crystal; space group; system; theory; result
GaB₃N₂Sb₂; Pmm2; -; r²SCAN; density of states within about 0.2 eV of the Fermi level 0.100 states/eV per atom
Cu₆PbSb; P4/mmm; lattice fixed to that of Ni₆PbSb; vdW-DF2; density of states within about 0.2 eV of the Fermi level 0.262 states/eV per atom
Au₂AgInSn₄; P2/m; -; r²SCAN; density of states within about 0.2 eV of the Fermi level 0.416 states/eV per atom
LiAg₂Ge; Fm3̄m; -; PBE; "density of states within about 0.2 eV of the Fermi level 0.254 states/eV per atom; mean Fermi velocity 9.869 10⁵ m/s"
Mo (molybdenum); -; pressurized to 8 GPa; LDA; "density of states within about 0.2 eV of the Fermi level 0.614 states/eV per atom; mean Fermi velocity 8.256 10⁵ m/s"
MgPdO₂; R3̄m; -; PBEsol; "density of states within about 0.2 eV of the Fermi level 1.293 states/eV per atom; mean Fermi velocity 1.585 10⁵ m/s"
CaCuSe₂; P4/mmm; -; PBE; "density of states within about 0.2 eV of the Fermi level 0.316 states/eV per atom; mean Fermi velocity 6.747 10⁵ m/s; Drude plasma energy (mean over directions) 4.476 eV; Drude plasma energy (in the basal plane) 5.465 eV; Drude plasma energy (along c) 0.606 eV; resistivity times mean free path, ρλ (mean over directions) 20.65 10⁻¹⁶ Ω m²"
C15 HfV₂; Fd3̄m; -; SCAN; density of states within about 0.2 eV of the Fermi level 2.071 states/eV per atom